Computed values

At the rev-vdW-DF2 level, Mo2SSe3 in P3m1, No. 156 (under biaxial strain of +3% in the (0001) plane, other dimensions fixed) shows a mean distance to the nearest neighbour of 2.521 Å, a shortest distance from Mo to its first shell of neighbours of 2.451 Å and a longest distance from Mo to its first shell of neighbours of 2.563 Å. According to r²SCAN, PtNiSi2 in Pm, No. 6 (shear strain of +3% between the [100] and [010] directions) has a mean distance to the nearest neighbour of 2.322 Å, a shortest distance from Ni to its first shell of neighbours of 2.280 Å and a longest distance from Ni to its first shell of neighbours of 2.863 Å. According to PBEsol, an isolated sheet of gallium antimonide (keeping the AlSb lattice) has a mean distance to the nearest neighbour of 2.776 Å, a height between the outermost atoms of 6.138 Å and a mean distance from the Ga site to its 6 nearest neighbours of 2.776 Å. At the rev-vdW-DF2 level, tungsten carbide in R3m, No. 160 (under biaxial strain of -3.6% in the (0001) plane, other dimensions fixed) shows a mean distance to the nearest neighbour of 2.141 Å, a shortest distance from C to its first shell of neighbours of 2.127 Å and a longest distance from C to its first shell of neighbours of 2.165 Å.